MgAl2SiC3 (P63mc) by DFT-r2SCAN => density 3.07 g/cm³, energy above competing phases 76 meV/atom, cohesive energy 5.35 eV/atom
MgBe4Ga2Si2N8 (P2/c, monoclinic) by DFT-r2SCAN => density 3.83 g/cm³, energy above competing phases 129 meV/atom, cohesive energy 5.17 eV/atom
Rb2ThTi2O7 (I4/mmm, tetragonal) by DFT-r2SCAN => density 5.98 g/cm³, energy above competing phases 53 meV/atom, cohesive energy 6.23 eV/atom
SrV3O9 (C2221) by DFT-r2SCAN => density 2.89 g/cm³, energy above competing phases 127 meV/atom, cohesive energy 5.68 eV/atom
LiThCu4 (F-43m) by DFT-r2SCAN => density 8.77 g/cm³, energy above competing phases 2 meV/atom, cohesive energy 3.97 eV/atom, states at Fermi level 0.55 per eV per atom
Fe2TcIn (I4/mmm) by DFT-r2SCAN => density 8.97 g/cm³, energy above competing phases 65 meV/atom, cohesive energy 4.47 eV/atom, states at Fermi level 0.57 per eV per atom
La2Cu2In (P4/mbm, tetragonal) by DFT-r2SCAN => density 7.11 g/cm³, energy above competing phases 7 meV/atom, cohesive energy 3.98 eV/atom, states at Fermi level 0.69 per eV per atom
Sc2ZnSbI (R-3m, rhombohedral) by DFT-r2SCAN => density 5.09 g/cm³, energy above competing phases 31 meV/atom, states at Fermi level 0.53 per eV per atom
Ca5V3O13 (P-3, trigonal), NSP calculation by r²SCAN+U => density 3.27 g/cm³
LiSc3Sb2Te2 (R-3m) by DFT-r2SCAN => density 5.15 g/cm³, energy above competing phases 13 meV/atom, cohesive energy 4.16 eV/atom, states at Fermi level 0.13 per eV per atom
Zr5In7Ga5Sn3 (I4/m, tetragonal) by DFT-r2SCAN => density 7.83 g/cm³, energy above competing phases 97 meV/atom, cohesive energy 3.78 eV/atom, states at Fermi level 0.39 per eV per atom
Ca4MgTe2S3 (R-3m, rhombohedral) by r²SCAN+rVV10 => density 3.54 g/cm³, energy above competing phases 60 meV/atom, cohesive energy 4.54 eV/atom